Computed values

We ran r2SCAN molecular dynamics on a struck As lattice atom in AlAs (aluminum arsenide) in F-43m (4 Al nearest neighbours, 144-atom supercell at 0 K, initial velocity ~3° from [111] and 68° from the vector to one of those neighbours, aimed to miss the Al atom 4.2 Å ahead by 2.1 Å) and found that its peak kinetic energy of the most energetic secondary recoil for a primary recoil of 15.7 eV is 1.9 eV and its peak kinetic energy of the most energetic secondary recoil for a primary recoil of 17.2 eV is 0.6 eV.

When SiH3 adsorbed on the Cp-precovered, Co/Si-terminated CoSi(100) surface (1.9 Cp/nm²) (lateral cell area: 1.56 nm²) is calculated with r2SCAN+rVV10//rev-vdW-DF2 (remark: the same calculation in rev-vdW-DF2 missed its lab check on clean surfaces; the slab's lower magnetic state isn't used), the E_f (vs. SiH4(g), H2(g)) is -1.50 eV.

We ran rev-vdW-DF2//r2SCAN+rVV10 on the reaction SiH2Cl2(g) → SiHCl2* + H* (dissociative adsorption; SiHCl2 goes to the Sn atom and H to the Ge atom) at the two atoms of one dimer (bare Ge and bare Sn) on Ge(001)-(2×1):H surface, apart from the reacting sites (lateral cell area of 2.56 nm²) (remark: not checked against measurements; one fragment hasn't reached its own site; other bonds change too; the product isn't quite the equation's) and found that its energy change on going from the separated reactants to the product is -0.34 eV.

We ran r2SCAN+rVV10 on an MFM capacitor at V = 0 (film: Pca21 ZrO2 (001), both electrodes: W (110)) (8 cation planes thick, bcc W strained to fit the film, abrupt single-domain model, polarization counted from cubic fluorite, with 1/2 F added for each outermost cation at its top interface, polarized toward the top interface) (remark: not checked against measurements) and found that its zero-field out-of-plane polarisation of the structure at the film centre, referenced to the cubic fluorite phase is 55.4 μC cm⁻², its dielectric displacement at the film centre is 55.8 μC cm⁻², its out-of-plane strain at the film center relative to bulk with the same in-plane lattice parameters is -0.2 % and its average out-of-plane polar displacement of cations relative to anions in the bulk is 0.29 angstrom.

When a CH3CH adsorbate on Al-terminated Al3Ti(110) bearing 10.7 C atoms nm⁻² (lateral cell area: 1.4 nm²) is calculated with rev-vdW-DF2 (remark: the surface itself rearranges; the layer rearranges into a lower form than its reference; the layer has a lower arrangement that the search missed; may include a further rebuilding of the surface), the nearest surface Al distance from adsorbate C is 2.01 angstrom, the r_max(C–H), adsorbate-internal bonds is 1.11 angstrom and the d_C–C of the adsorbed species is 1.54 angstrom.

We ran r2SCAN ΔSCF on r2SCAN+rVV10 geometries on an F atom (bonded to Si; accepting an H bond from O) of intact adsorbed SiF2 on amorphous HfO2 bearing 6.7 OH groups per square nanometer (adsorbate coverage of 0.84 per nm²) (remark: not checked against measurements; one small patch, and a learned potential made the glass) and found that its F 1s core-level shift (CLS) from the line of F bound to Si in gas-phase SiF2 is -2.86 eV, its initial-state contribution to the F 1s core-level shift relative to F bonded to Si in gas-phase SiF2 is -1.56 eV and its final-state component ΔE_final of the F 1s shift from F bonded to Si in SiF2 gas is -1.30 eV.

When the Zn_Ga–Ga_Zn pair in InGaZnO4 (IGZO) in P2/m (cation-ordered structure, total magnetic moment 1 μB for q = +1 and 0 μB for q = 0, metastable configuration at q = 0) is calculated with DD-r2SCAN, the (+1/0) charge transition level above the VBM is 0.91 eV and the (+1/0) charge transition level below the CBM is 3.18 eV.

We ran ωB97M-V with measured sublimation enthalpies and rev-vdW-DF2's formation energy of the solid on the reaction Ru(chd)(CO)3(g) + Al(CH3)3(g) → RuAl(s) + C6H6(g) + 1/4 C2H4(g) + 3 CO(g) + 5/2 CH4(g) (chd: 1,3-cyclohexadiene) (remark: this method missed its lab check) and found that its ΔH_rxn(298 K) is -1.33 eV.

When a C atom (in C2H3O2, which has no bond to the surface; bonded to 2 O and C) of reacted acetic acid (split into C2H3O2 (with no bond to the surface) and H (on N)) on AlN(10-10) with one NH2 on each surface Al atom and one H on each surface N atom (adsorbate coverage of 1.08 per nm²) is calculated with HSE06 ΔSCF on r2SCAN+rVV10 geometries (remark: its lab check passed, but had no case like this; other products may be lower), the C 1s core-level binding energy (CLBE, from the surface's pre-adsorption vacuum level, aligned to one measured peak) is 292.25 eV.

When an isolated [100] nanowire with a diameter of 0.47 nm, made of Ru2Al3 in I4/mmm (4 atoms/cell, cell formula Al2Ru2) is calculated with DFT-r2SCAN (remark: this method missed its lab check on elements' work functions; magnetic here, unlike the bulk, perhaps spuriously), the work function is 3.55 eV.

We ran DFT (LDA) on an SnS-type monolayer of Ge2SSe (Ge and S above, Ge and Se below) (in a form with the polar displacement along the diagonal, on its own relaxed lattice) (remark: not checked against measurements) and found that its E − E_polar is 13.51 meV per 4-atom cell.

When the reaction Nb-O + HBr → Nb-Br + H-O of one molecule with one Nb-O bond in amorphous Nb2O5 (at one 2.09 Å bond picked for a low transition state, with the attacked Nb bonded to 5 O, and the leaving O to 2 Nb at an angle of 127° to the bond, before the molecule comes) is calculated with r2SCAN+rVV10 (remark: a learned potential made the glass), the net charge on the attacked Nb by Bader partitioning is 2.84 e and the partial charge (Bader) on the leaving O is -1.09 e.